Simulation summary

ordered W0.5Mo0.5Te2 (space group P-6m2), +2% biaxial strain in the (0001) plane by LDA → hole eff. mass (directional harmonic avg.) 1.197 m0
cubic Rb2SnBr6, +0.5% biaxial strain in the (110) plane by GLLB-SC (remark: doubtful) → hole eff. mass (directional harmonic avg.) 1.538 m0
In2GaP3 (space group P3m1), +1.5% biaxial strain in the (0001) plane by GLLB-SC → hole eff. mass (directional harmonic avg.) 0.204 m0
Sc3GaO6 (space group R3), at 12 GPa by GGA-PBE (remark: doubtful) → hole eff. mass (directional harmonic avg.) 1.374 m0
anti-CdCl2-type Cs2O, -2.25% biaxial strain in the (0001) plane, other dimensions held by revPBE+D3(BJ) → hole eff. mass (directional harmonic avg.) 2.071 m0, energy difference ΔE with respect to the unstrained lattice 4.163 meV atom⁻¹, average of the two in-plane principal stresses (tension taken as positive) -0.937 GPa
Cd2MnSeTe2 (space group Imm2), -3% biaxial strain in the (001) plane, other dimensions held by GGA-PBEsol (remark: doubtful: the gap is so narrow that the bands may be inverted) → hole eff. mass (directional harmonic avg.) 0.137 m0
MgZn5S6 (space group R3) by GGA-PBE → hole eff. mass (directional harmonic avg.) 0.476 m0
YAl3N4 (space group P-43m) by r²SCAN → hole eff. mass (directional harmonic avg.) 1.458 m0
CdSnGe2O7 (space group C2), +2% uniaxial strain along [100] by LAK → hole eff. mass (directional harmonic avg.) 2.511 m0
LiBS2 (space group P3m1), -1% uniaxial strain along [0001] by GGA-PBEsol → hole eff. mass (directional harmonic avg.) 0.895 m0
ordered Ga0.5Al0.5Sb (space group Cm), +2.25% shear strain between [100] and [010] by RPBE → hole eff. mass (directional harmonic avg.) 0.088 m0
ordered Ge0.5Si2.5N4 (space group Pm), -3% biaxial strain in the (001) plane by GFN1-xTB (tight binding) → hole eff. mass (directional harmonic avg.) 2.006 m0, energy difference ΔE with respect to the unstrained lattice 21.58 meV atom⁻¹, average of the two in-plane principal stresses (tension taken as positive) -10.19 GPa
CsKAgLaCl6 (space group F-43m) by r²SCAN → hole eff. mass (directional harmonic avg.) 0.936 m0
HfZrO4 (space group P-4m2) by r²SCAN (remark: doubtful) → hole eff. mass (directional harmonic avg.) 1.624 m0
Hf3SnO8 (space group P2/m), at 3 GPa by GGA-PBE → hole eff. mass (directional harmonic avg.) 1.826 m0
TiSn3S8 (space group R-3m) by LDA → hole eff. mass (directional harmonic avg.) 0.776 m0, isotropic shear modulus μ (Hill approximation) 28.72 GPa, Young's modulus (Voigt–Reuss–Hill average) 71.48 GPa, elastic stiffness constant C11 85.02 GPa, elastic stiffness constant C12 25.81 GPa